Calculated properties

Bi3 Li1 S5 (space group C2/m, monoclinic) by HSE06 -> calculated electronic band gap 1.77 eV
HgP (space group C2/m) by G0W0 with spin-orbit coupling -> calculated electronic band gap 0.83 eV
AgZnInTe3 (space group Cm) by HSE06 -> calculated electronic band gap 0.97 eV
B2 Ir1 (space group C2/m, monoclinic) by r²SCAN -> calculated electronic band gap 0.00 eV